Simulation summary

Sr3As2 [P-3m1]
functional: DFT (r2SCAN)
remark: doubtful: it relaxed to a cell whose proportions differ from the given one's by over 8%
average electron effective mass: 0.60 mₑ

Pb3SO4I2 [Amm2]
functional: DFT (PBEsol)
remark: doubtful
average electron effective mass: 0.69 mₑ

BiSb3O6 [Pc]
functional: TASK
average electron effective mass: 0.55 mₑ

Ca3SrTaNbO9 [P3m1]
functional: DFT (PBEsol)
average electron effective mass: 0.68 mₑ

InPS2Se2 [C2]
functional: DFT (PBEsol)
average electron effective mass: 0.87 mₑ

SnB2O3F2 [P31m]
functional: vdW-DF2
average electron effective mass: 1.11 mₑ

Lu2TeSeH2 [P-6m2], periodic 1/1 multilayer
functional: TM
average electron effective mass: 0.23 mₑ

ScPdP [F-43m]
functional: DFT (r2SCAN)
average electron effective mass: 1.00 mₑ

BeCdSe2 [Pmn2_1]
functional: HISS+SOC
average electron effective mass: 0.20 mₑ

BeCdSi2P4 [I-4]
functional: DFT (LDA)
average electron effective mass: 0.34 mₑ

NaHgSbTe4 [I-4]
functional: DFT (PBEsol)
average electron effective mass: 0.19 mₑ

RbAgH2Br4 [I222]
functional: mTASK
average electron effective mass: 0.58 mₑ